First-principles data

Crystal	Space group	Case	Theory	Remark	Transition level above valence band (+2/0) [eV]	Transition level below conduction band (+2/0) [eV]	Transition level above valence band (0/-2) [eV]	Transition level below conduction band (0/-2) [eV]
MgCdTe2	I-42d	Te vacancy	r2SCAN+rVV10 with HSE06 band edges	further charges may be stable	1.09	1.36	2.15	0.30